| crystal | symmetry | case | functional | remark | E<sub>surf</sub> [J m⁻²] |
|---|---|---|---|---|---|
| tetragonal Cs<sub>3</sub>LiZnSe<sub>2</sub>I<sub>2</sub>(112) surface | I-4m2 | - | DFT (r2SCAN) | - | 0.21 |
| tetragonal HfTi<sub>2</sub>O<sub>6</sub>(100) surface | I4<sub>1</sub>/amd | - | r²SCAN+rVV10 | - | 1.02 |
| tetragonal Pd<sub>5</sub>GeSb(312) surface | P4/mmm | - | r²SCAN+rVV10 | - | 1.61 |
| monoclinic Li<sub>5</sub>MgHf<sub>18</sub>N<sub>24</sub>(010) surface | Cm | - | DFT (r2SCAN) | - | 1.45 |
| tetragonal BaFe<sub>2</sub>Sb<sub>2</sub>(001) surface | I4/mmm | - | DFT (r2SCAN) | - | 0.54 |
| tetragonal CaNiCuP<sub>2</sub>(104) surface | I-4m2 | ISPIN = 1 | DFT (r2SCAN) | - | 0.97 |
| rhombohedral Sr<sub>8</sub>MnGe(10-17) surface | R3m | - | DFT (r2SCAN) | - | 0.45 |
| orthorhombic Ba<sub>3</sub>Ge(001) surface | Cmcm | - | r²SCAN+rVV10 | - | 0.42 |
| Cr9C7N2 | Immm | (110) surface | DFT (r2SCAN) | - | 1.27 |
| cubic Ru<sub>2</sub>Si(110) surface | Fm-3m | - | DFT (r2SCAN) | - | 2.07 |
| tetragonal AgZnBeAlSe<sub>4</sub>(103) surface | I-4 | - | DFT (r2SCAN) | - | 0.49 |
| La3Ti2Ge4N11 | Pc | (20-1) surface | DFT (r2SCAN) | may be polar | 1.47 |
| orthorhombic Nb<sub>3</sub>C(100) surface | Pmmn | - | DFT (r2SCAN) | - | 2.48 |
| monoclinic Zn<sub>2</sub>TiGeN<sub>4</sub>(010) surface | Pc | - | DFT (r2SCAN) | - | 1.64 |
| tetragonal Ba<sub>4</sub>AgHgGeAs(112) surface | P4/mmm | - | r²SCAN+rVV10 | - | 0.65 |
| chalcopyrite ZnSnP<sub>2</sub>(211) surface | - | - | DFT (r2SCAN) | - | 0.85 |
| tetragonal BeTa<sub>2</sub>O<sub>6</sub>(101) surface | P4<sub>2</sub>/mnm | - | DFT (r2SCAN) | perhaps lowered by a distortion | 0.70 |
| tetragonal YW<sub>4</sub>C<sub>4</sub>(110) surface | I4/m | - | DFT (r2SCAN) | - | 2.23 |
| monoclinic Sc<sub>5</sub>As<sub>2</sub>Te<sub>4</sub>(11-1) surface | P2/m | - | DFT (r2SCAN) | - | 0.64 |
| rhombohedral Mn<sub>2</sub>Co<sub>4</sub>AlSn(10-17) surface | R-3m | - | DFT (r2SCAN) | - | 2.08 |
| monoclinic K<sub>3</sub>WN<sub>3</sub>(001) surface | C2/m | - | DFT (r2SCAN) | - | 0.48 |
| tetragonal Zn<sub>3</sub>SiAs<sub>2</sub>Se<sub>2</sub>(114) surface | P-4m2 | - | DFT (r2SCAN) | - | 0.54 |
| tetragonal CuAuAl<sub>2</sub>Te<sub>4</sub>(102) surface | I-42m | - | DFT (r2SCAN) | - | 0.28 |
| Gd3CuO6 | P-1 | (110) surface | r²SCAN+U | - | 1.08 |
| triclinic LiCa<sub>3</sub>Ni<sub>8</sub>O<sub>16</sub>(100) surface | P1 | - | DFT (r2SCAN) | - | 1.01 |
| LaPd2Cd3 | P6/mmm | (11-21) surface | DFT (PBEsol) | - | 0.97 |
| CuZn2GaS4 | P2221 | (201) surface | DFT (r2SCAN) | may be polar | 0.66 |
| cubic Hf<sub>3</sub>P<sub>4</sub>(611) surface | I-43d | - | DFT (r2SCAN) | - | 1.13 |
| ThGe | Fm-3m | (100) surface | DFT (r2SCAN) | - | 0.94 |
| ZnSbAsO4 | Pbam | (100) surface | r²SCAN+rVV10 | - | 0.57 |
| Ga2GeAs2 | Imm2 | (152) surface | r²SCAN+rVV10 | - | 0.93 |
| monoclinic Sr<sub>2</sub>CdIrO<sub>6</sub>(101) surface | P2<sub>1</sub>/c | - | DFT (r2SCAN) | perhaps lowered by a distortion | 1.12 |